one-shot HSE06 on r2SCAN+rVV10 orbitals and geometries gives the 3-cation-layer free-standing (111) slab of cubic P-43m ZrO2 (both faces clean, not allowed to lower its symmetry) (remark: not checked against measurements; keeps its phase only while its symmetry is held) a surface energy γ (mean of both faces) of 1.1 J/m2 and a relative energy with the bulk monoclinic (P21/c) phase set to zero of 636.4 meV per cation.

r2SCAN on r2SCAN+rVV10 geometries gives a slab model of the tetragonal Hf0.5Zr0.5O2 (112) surface (P42/nmc, free-standing, 8 cation layers) (indexed with a = 3.6 Å, b = 3.6 Å, c = 5.2 Å, alternating Hf/Zr layers, coverage of 1 HF per 37 Å² surface cell on each side) (remark: not checked against measurements; it may have no barrier to the lower form; only metastable) a surface energy γ (mean of both faces, relative to the crystal and free HF at 0 K) of 0.4 J/m2 and a formation energy relative to monoclinic P21/c bulk and gas-phase HF at 0 K of 241.3 meV per cation.

one-shot HSE06 on r2SCAN+rVV10 orbitals and geometries predicts that a free-standing (111) film of 4 cation layers cut from cubic P-43m HfO2 (bare, held to its symmetry) (remark: not checked against measurements; keeps its phase only while its symmetry is held) has a surface energy γ (mean of both faces) of 1.1 J/m2 and a relative energy with the bulk monoclinic (P21/c) phase set to zero of 574.1 meV per cation.